Computed values

1. TaPtSe₄ (C2/c, #15), +0.75% uniaxial deformation along [010]: PBE+D3(BJ) largest Se–ligand distance in the first coordination shell 2.663 Å, average transverse strain -0.282 %